| Compound | Space group | Method | Calculated VBM–CBM gap [eV] |
|---|---|---|---|
| CsYZr3N5 | P63mc | r2SCAN+rVV10 | 0.00 |
| HfBrCl | R-3m | HSE06+D3 | 1.25 |